near-interface Si dangling bond (back bonds: 2 Si, 1 O) in HfO₂ on Si(001), 0.4 Å into the Si from interface 1, the upper (001) face of Si against HfO2, total charge 0, reaction: Si-H + NH3 → Si-NH2 + H2 | HISS (remark: one path at one site in one model; the products have a lower arrangement; not checked against measurements) | final-state energy relative to the isolated neutral passivated site and gas-phase NH₃ 0.33 eV